According to optB88-vdW, rhombohedral V2O3 (applied [0001]–[11-20] shear of +3.38%) has a N(E) within ~0.2 eV of EF of 0.864 states/eV per atom, a spin polarization near the Fermi level of 63.57 % and a maximum spin magnetic moment on a single atom of 1.795 Bohr magnetons. Experimentally, unstrained V2O3 (R-3c) has an ordered moment of 1.2 μB (for V).
At the HSE12s level, the Al-Co compound Al4Co5 in I4/mmm, No. 139 shows a N(E) within ~0.2 eV of EF of 0.280 states/eV per atom, a spin polarization near the Fermi level of -38.21 % and a maximum spin magnetic moment on a single atom of 1.973 Bohr magnetons.
At the GGA-PBEsol level, the La-Lu-Co-Sn compound La3LuCo4Sn2 in Amm2, No. 38 (4.5 GPa) shows a N(E) within ~0.2 eV of EF of 0.831 states/eV per atom, a spin polarization near the Fermi level of -6.69 % and a maximum spin magnetic moment on a single atom of 0.419 Bohr magnetons.
According to revTPSS, the Cr-W compound Cr5W2 in I4/mmm, No. 139 has a N(E) within ~0.2 eV of EF of 0.689 states/eV per atom.
According to r²SCAN, Hg7Al in Fm-3m has a N(E) within ~0.2 eV of EF of 0.263 states/eV per atom.
According to EV93, NiIr2Se4 (nickel iridium selenide) in C2/m, No. 12 (uniaxially strained by -1.6% along [001]) has a N(E) within ~0.2 eV of EF of 0.750 states/eV per atom.
According to r²SCAN, K2TiN2 (potassium titanium nitride) in P-3m1, No. 164 ((0001) plane strained biaxially by -2.4%) has a N(E) within ~0.2 eV of EF of 0.418 states/eV per atom, a ΔE vs. the undeformed cell of 12.94 meV per atom and an average in-plane stress (tensile positive) of -4.878 GPa.
At the WC level, the Ni-Ru compound NiRu7 in P-6m2, No. 187 shows a N(E) within ~0.2 eV of EF of 1.123 states/eV per atom.